DFT results

formula & space group & system & functional & remark & result \\
\hline
KLi₂NbSi₄O₁₂ & C2, #5 & - & r2SCAN meta-GGA & - & magnetization M 0.0 μB per atom \\
Mg₁₆Hf₁₅RuN₃₂ & P4̄m2, #115 & - & r²SCANh & the magnetic order is undecided & magnetization M 0.0 μB per atom \\
W2C & P4/nmm & - & vdW-DF-cx & - & cell volume per atom 12 A^3/atom \\
NH₄RbAg₂Cd₂I₈ & P222, #16 & - & r²SCAN+rVV10 & - & magnetization M 0.0 μB per atom \\
defect chalcopyrite ZnGa2Se4 & I-4 & - & the study of doping limits (r²SCAN+rVV10, against HSE06's band edges) & - & VBM-referenced Fermi energy at the hole-doping limit 0.64 eV; CBM energy minus n-type Fermi-level pinning energy 0.52 eV; doping limit (lesser of n-type and p-type) 0.52 eV \\
In₃Si₂₃ & Pm3̄n, #223 & - & r2SCAN meta-GGA & - & shear modulus of elasticity 52 GPa; Young's modulus (Y) 130 GPa \\
Ca4Ge2S3 & P-3m1 & neutral S vacancy, S-rich & r²SCAN+rVV10 & - & defect formation energy 5.3 eV \\
NiCu₄Zn & C2, #5 & - & r2SCAN meta-GGA & - & D_calc 9.10 g/cm3; energy relative to competing phases 29 meV per atom; E_coh per atom 3.67 eV per atom; Fermi-level density of states 0.36 per eV per atom \\